First-principles data

When Mg₂SbAs₃ (space group No. 36) (under 1.5 GPa pressure) is calculated with HSE06, the computed direct band gap is 1.464 eV.
We ran LDA on MgHgS₂ (space group No. 8) (-2% isotropic strain within the (001) plane) and found that its computed direct band gap is 1.196 eV.
When Bi3GaS3Te3 (space group Pm) (-1.2% biaxial strain in the (001) plane) is calculated with GW (G0W0 from r2SCAN), the computed direct band gap is 1.152 eV and the median optical excitation energy is 3.453 eV.
We ran B3LYP on In5Ga3P4As4 (space group Cm) (+1.5% biaxial strain in the (010) plane, other dimensions held) and found that its computed direct band gap is 1.024 eV.
When K₂NaGeOF₅ (space group No. 107) (+0.75% isotropic strain within the (110) plane) is calculated with HSE06, the computed direct band gap is 5.325 eV, the m_h* (harmonic average over directions) is 2.886 m_e, the strain energy E_s is 0.140 meV atom⁻¹ and the mean in-plane stress (negative in compression) is 0.574 GPa.
We ran rev-vdW-DF2 on CsVCl₆ (space group No. 12) and found that its computed direct band gap is 0.915 eV.
We ran SCAN on BaSr₂GaO₄F (space group No. 140) and found that its computed direct band gap is 4.873 eV.
When BaCuBiS₃ (space group No. 11) (+1.5% uniaxial strain parallel to [010]) is calculated with N12-SX, the computed direct band gap is 1.821 eV.
We ran HSE06+D3 on Hf4SnS3Se7 (space group P3m1) and found that its computed direct band gap is 1.966 eV.
We ran GW (G0W0 from r2SCAN) on C5H5BO4 (space group P21/c) (-1.2% biaxial strain in the (001) plane) and found that its computed direct band gap is 5.288 eV.
When Ba2PbZr2O7 (space group I4/mmm) (at 10 GPa) is calculated with HSE06, the computed direct band gap is 4.947 eV.
When LaYScAlO₆ (space group No. 146) (-1.5% uniaxial strain parallel to [112̄0]) is calculated with LDA, the computed direct band gap is 4.303 eV.
We ran r2SCAN0+SOC on Cd₄MgHgSe₄Te₂ (space group No. 25) (under 1.5 GPa pressure) and found that its computed direct band gap is 1.922 eV.
When K₂MoO₄ (space group No. 227) is calculated with HSE06, the computed direct band gap is 6.318 eV.
We ran HSE06+D3(BJ) on GaGeS₃ (space group No. 162) and found that its computed direct band gap is 2.760 eV.
When cubic KNbO₃ (+3% [001] uniaxial strain, lateral dimensions fixed) is calculated with AK13, the computed direct band gap is 2.466 eV.
We ran revTPSS on palmierite-type Ba3Nb2O8 (space group R-3m) and found that its computed direct band gap is 4.855 eV.
We ran HSE06 on InGa₂Al₃As₆ (space group No. 156) (at the lattice parameters of InGa₂Al₃P₆) and found that its computed direct band gap is 1.595 eV.
When Au2AsPS8 (space group P-4) is calculated with TM, the computed direct band gap is 0.928 eV.
When As4Te3S3 (space group Cm) (+1.2% biaxial strain in the (001) plane) is calculated with r2SCAN+D3(BJ), the computed direct band gap is 0.879 eV.
When LiSb₃O₈ (space group No. 14) is calculated with r²SCAN, the computed direct band gap is 2.125 eV.
We ran SCAN+rVV10 on Sc₂Se₂Te (space group No. 71) (+0.5% isotropic strain within the (001) plane) and found that its computed direct band gap is 1.506 eV.
When MgIn2S4 (space group P63mc) (+1% uniaxial strain along [1-100], other dimensions held) is calculated with HSE06@PBE, the computed direct band gap is 1.485 eV.
When BaSrLaBiO₆ (space group No. 8) is calculated with HSE06, the computed direct band gap is 3.821 eV and the median optical excitation energy is 9.477 eV.
When Cd₆S₅Se (space group No. 157) is calculated with vdW-DF-cx, the computed direct band gap is 1.091 eV.
In the lab, unstrained ZnSnAs2 (I-42d) shows a band gap of 0.73 eV. We ran HSE06 on chalcopyrite ZnSnAs2 (space group I-42d) (-0.75% biaxial strain in the (001) plane) and found that its computed direct band gap is 0.715 eV, its strain energy E_s is 0.927 meV atom⁻¹ and its mean in-plane stress (negative in compression) is -0.743 GPa.
When InZnI₃ (space group No. 12) is calculated with GW (G0W0 from r2SCAN), the computed direct band gap is 4.129 eV and the median optical excitation energy is 6.739 eV.
We ran DD-RSH-CAM on HfSSe (space group P63mc) (+0.75% uniaxial strain along [1-100]) and found that its computed direct band gap is 2.292 eV.
When C8O4Se2 (space group Pnnm) is calculated with r2SCAN+D4, the computed direct band gap is 1.448 eV.
When BaTeBr₆ (space group No. 12) is calculated with HSE06, the computed direct band gap is 1.771 eV.
We ran HSE06 on LuAgTeSe (space group P2/m) and found that its computed direct band gap is 1.542 eV.
When LaScAl2O6 (space group P-3m1) is calculated with GW (G0W0 from r2SCAN), the computed direct band gap is 5.612 eV and the median optical excitation energy is 11.34 eV.